Simulation summary

PET-MAD-S 1.6 (machine-learned potential) run on SrSn2 (P4332) finished: bulk modulus B = 38 GPa
PET-OMat-S (machine-learned potential) run on cubic perovskite CsCaBr3 (Pm-3m) finished: V/N = 38 Å³/atom
PET-OMat-S (machine-learned potential) run on Pt2Bi3 (P63/mmc) finished: G_VRH = 19.91 GPa, polycrystalline Young's modulus (Hill) = 55.60 GPa, stiffness matrix element C11 = 113.6 GPa, stiffness matrix element C12 = 78.55 GPa, stiffness matrix element C13 = 76.45 GPa, stiffness matrix element C33 = 112.7 GPa
B3LYP run on SnGeO4 (P2/c), (100) in-plane biaxial strain of -3.6% finished: calculated minimum direct band gap = 4.216 eV